First-principles data

CsAsO3 (space group P-421c) by r2SCAN → average volume per atom 20.1 Å^3/atom
lithium aluminum silicide Li12Al3Si4 (space group I-43d, No. 220) by r2SCAN → spin polarization of the current (negative for minority spin) 0.00 %, lowest plasma frequency ωp along any direction 2.74 eV, maximum plasma frequency over all directions 2.74 eV, ρ0λ 26.7 10⁻¹⁶ Ω m², resistivity × electron MFP, best axis 26.7 10⁻¹⁶ Ω m², ρ × λ (worst-case axis) 26.7 10⁻¹⁶ Ω m²
actinium beryllium silicide AcBeSi (space group P6_3/mmc, No. 194) by r2SCAN → average volume per atom 22.4 Å^3/atom
lithium bismuth sulfide LiBiS2 (space group P3m1, No. 156) by r2SCAN → average volume per atom 23.5 Å^3/atom
RuCO3 (space group R-3c) by HSE06+D3 → calculated VBM–CBM gap 2.95 eV
copper zirconium oxide Cu2ZrO4 (space group I4_1/a, No. 88) by r2SCAN+U → average volume per atom 10.2 Å^3/atom
zinc hafnium nitride ZnHfN2 (space group Pna2_1, No. 33) by r2SCAN → hydrostatic piezoelectric coefficient dh 4.8 pC/N, minimum principal converse piezoelectric coefficient d with the field along the polar axis -8.8 pC/N, largest shear piezoelectric strain constant 22.9 pC/N, max. thickness-shear k² 14.1 %
NiGeO3 (space group C2/c, No. 15) by r2SCAN+U → calculated lowest direct bandgap 2.78 eV
Na2YScSe4 (space group R-3m), (01-15) surface by r2SCAN → surface energy γ 0.52 J/m²
Mg4B6O12Te (space group I-43m, No. 217) by r2SCAN → magnetic moment per atom 0.00 μB/atom
L10 MgIn by PBEsol → calculated VBM–CBM gap 0.00 eV
calcium titanium oxide CaTiO3 (space group Pna2_1, No. 33) by r2SCAN → clamped-ion dielectric permittivity ε(∞) 5.33, min. optical phonon freq. (Γ point) 52 cm^-1, highest zone-centre phonon wavenumber with the longitudinal-optical (LO) correction 831 cm^-1, average frequency ω_avg of the polar lattice vibrations 93 cm^-1 [observed: CaTiO3 (perovskite, Pnma): electronic permittivity = 6.3]